First-principles data

formula; space group; system; theory; remark; result
stannite Cu2ZnGeSe4; I-42m; V substituting for Cu, 1 in 8; DFT (PBEsol); doubtful: the moment doesn't fit the electron count, so bands are partly filled on this k-mesh; calculated HOMO-LUMO gap 0.000 eV
scheelite-type barium molybdate; -; Pb-on-Mo substitution (Pb_Mo), 1 of 4 replaced; RS-DDH; -; "calculated HOMO-LUMO gap 3.937 eV; net spin magnetization integrated over the cell 2 μB; maximum site-projected spin moment 0.758 μB"
orthorhombic silver tricyanomethanide; No. 46; Ge-on-N substitution (Ge_N) (site 1 of 2), 1 of 12 replaced; DD-RSH-CAM; -; "calculated HOMO-LUMO gap 2.119 eV; net spin magnetization integrated over the cell 1 μB; maximum site-projected spin moment 0.075 μB"
Si8CGe7; Cm; B substituting for Si (site 6 of 6), 1 in 24; r2SCAN meta-GGA; -; calculated HOMO-LUMO gap 0.000 eV
tetragonal B4P2AsSb; No. 115; neutral As-site vacancy (V_As), periodic cell with 32 atoms; vdW-DF2; -; calculated HOMO-LUMO gap 0.000 eV
orthorhombic ordered Cd0.75Zn0.25S0.25Te0.75; No. 38; -; DFT-LDA; -; calculated HOMO-LUMO gap 0.032 eV
monoclinic In4Ga2Te3Se3; No. 8; As-on-Te substitution (As_Te) (next to 2 Ga and 1 In), 1 of 9 replaced; rVV10; -; calculated HOMO-LUMO gap 0.000 eV
In7AlAs8; Pmm2; Si substituting for As (site 5 of 6), 12.5% Si; DFT-LDA; -; calculated HOMO-LUMO gap 0.000 eV
Cu2ZnGeTe4; I-4; Re substituting for Cu (site 2 of 2), 1 in 8; HSE06 hybrid DFT; -; calculated HOMO-LUMO gap 0.000 eV
monoclinic Rb2OsF2Cl4; No. 12; -; TPSSh; -; "calculated HOMO-LUMO gap 1.474 eV; maximum site-projected spin moment 1.591 μB"
tetragonal potassium tetrafluoroargentate(III); No. 140; neutral Ag interstitial (Ag_i), periodic cell with 24 atoms; DD-r²SCANH; -; "calculated HOMO-LUMO gap 0.000 eV; net spin magnetization integrated over the cell 1 μB; maximum site-projected spin moment 0.397 μB"
monoclinic ordered Cd0.8Hg0.2Se0.2Te0.8; No. 8; vanadium-on-Cd substitution (site 4 of 4), 1 of 12 replaced; HSE06 hybrid DFT; -; "calculated HOMO-LUMO gap 0.495 eV; net spin magnetization integrated over the cell 3 μB; maximum site-projected spin moment 2.603 μB"
tetragonal ordered Ba0.5Sr0.5MgBi2; No. 107; -; DFT-LDA; -; calculated HOMO-LUMO gap 0.000 eV
MgVO3; Cmcm; Se substituting for O (2-fold site), 1 in 18; DFT-LDA; -; calculated HOMO-LUMO gap 0.404 eV
rhombohedral Ga6AlAs6Sb; No. 160; neutral antisite Ga on the As sublattice (Ga_As) (site 1 of 6), periodic cell with 42 atoms; HSE06 hybrid DFT; -; calculated HOMO-LUMO gap 0.000 eV
triclinic NaCuZr2F11; No. 2; -; HISS; -; "calculated HOMO-LUMO gap 6.551 eV; maximum site-projected spin moment 0.875 μB"
orthorhombic In8N3As5; No. 25; Si-on-As substitution (Si_As) (site 1 of 3), 1 of 10 replaced; r²SCAN+D3(BJ); -; calculated HOMO-LUMO gap 0.000 eV
InGa3Sb4; Pm; neutral Sb-on-Ga antisite (site 1 of 3), 32-atom cell; r²SCAN+D4; -; calculated HOMO-LUMO gap 0.059 eV
MnBi2GeS6; R3; -; DFT (PBEsol); not the ground state; calculated HOMO-LUMO gap 0.000 eV
Mg2SiO4; Fd-3m; Mn substituting for Si, 1 in 8; OFR2; -; calculated HOMO-LUMO gap 0.000 eV
monoclinic aluminum niobate; No. 13; Mg-on-Al substitution (Mg_Al), 1 of 8 replaced; HSEsol; -; calculated HOMO-LUMO gap 0.000 eV
orthorhombic W2VReS8; No. 25; neutral S interstitial (S_i), periodic cell with 24 atoms; r²SCAN+rVV10; doubtful: the cells may differ in a second way, such as a distortion that only some of them made, so their differences needn't come from the stated change; calculated HOMO-LUMO gap 0.117 eV
orthorhombic TiSe5; No. 63; Te-on-Se substitution (Te_Se) (3-fold site), doped with 3.33% tellurium; HSE12s; doubtful: the k-points may have missed a band edge, or a crossing of bands; calculated HOMO-LUMO gap 0.032 eV
monoclinic hafnium trisulfide; No. 11; Lu-on-Hf substitution (Lu_Hf), 1 of 8 replaced; DD-RSH-CAM; -; calculated HOMO-LUMO gap 0.000 eV
monoclinic SnGe8Si3; No. 6; neutral antisite Si on the Ge sublattice (Si_Ge) (site 8 of 8), periodic cell with 24 atoms; AM05; -; calculated HOMO-LUMO gap 0.055 eV
cubic Ti4PdS8; No. 216; neutral Ti-site vacancy (V_Ti), periodic cell with 52 atoms; HSE06 hybrid DFT; -; calculated HOMO-LUMO gap 0.000 eV
tetragonal ordered Sc0.625Al0.375N; No. 99; -; DFT (PBEsol); -; calculated HOMO-LUMO gap 0.144 eV
In4GaAlN6; R3; neutral In vacancy (site 2 of 2), 24-atom cell; r²SCAN+D3(BJ); -; calculated HOMO-LUMO gap 0.000 eV
tetragonal K2Sc2As2O; No. 139; neutral As-site vacancy (V_As), periodic cell with 35 atoms; DFT-LDA; -; calculated HOMO-LUMO gap 0.000 eV
RbKSr2I6; R3; Se substituting for I (site 1 of 2), 1 in 18; DD-RSH-CAM; -; "calculated HOMO-LUMO gap 3.516 eV; net spin magnetization integrated over the cell 1 μB; maximum site-projected spin moment 0.547 μB"
Hg5Zn2Se7; P1; Sb substituting for Se (site 2 of 4), 1 in 14; HSE06 hybrid DFT; -; calculated HOMO-LUMO gap 0.000 eV
tetragonal platinum(II) sulfide; No. 84; Re-on-Pt substitution (Re_Pt) (site 2 of 3), 1 of 16 replaced; BEEF-vdW; -; calculated HOMO-LUMO gap 0.000 eV